Calculated properties

[r2SCAN] CFe2SiTh (Cmcm), element: Fe: range of ⁵⁷Fe Mössbauer isomer shifts across sites = 0.00 mm/s, ⁵⁷Fe quadrupole splitting = 0.34 mm/s